Simulation summary

r²SCAN+rVV10 gives the band of the Mo-O stretch of OH bonded to Mo (mixed with the torsion of OH bonded to Mo; 2 modes per cell) at the reacting site after the step O-MoOCl3* + H2O → O-MoOCl2(OH)* + HCl (earlier: MoOCl4 binds at O-H and loses Cl as HCl) on hydroxylated (101) face of α-cristobalite SiO2 with 4.9 OH nm⁻² present as single silanols (1.6 nm² cell) (remark: such values missed their lab check in r2SCAN+rVV10; the product may have lower forms; less sure, as it couples to atoms that were held) an intensity-weighted ⟨ν̃_harm⟩ of 762 cm-1.